First-principles data

crystal	space group	system	functional	result
cubic Rb2SeI6	Fm-3m, no. 225	-	hybrid DFT (HSE06)	D_calc 4.346 g/cm3; ⟨dNN⟩ 3.082 Å; lattice parameter a 11.56 Å; mean first-shell distance at the I site 2.794 Å
beta-diniobium carbide	-	-1% strain applied along the [11-20] axis	MS-B86bl	DOS near EF (about ±0.2 eV) 0.418 states/eV per atom
tetragonal BeAg2SnS4	I-42m, no. 121	-	DFT (r2SCAN)	Hill-averaged shear modulus GH 22.10 GPa; VRH-averaged elastic modulus E 59.70 GPa; stiffness matrix element C11 80.19 GPa; stiffness matrix element C12 59.60 GPa; stiffness matrix element C13 55.62 GPa
orthorhombic AgAlSe2 (silver aluminum selenide)	Amm2, no. 38	-	MACE-MPA-0 (machine-learned potential)	enthalpy of formation -0.5 eV/atom